Computed values

A neutral Coᵢ center in CaCoOS [Cmc2₁] (32-atom simulation cell) was studied in HSE06, where its calculated widest band gap in the vicinity of the Fermi level equals 1.139 eV, its calculated occupied-unoccupied gap equals 1.139 eV, its total magnetization of the cell equals 3 Bohr magnetons and its largest single-site spin moment (m_max) equals 2.456 Bohr magnetons.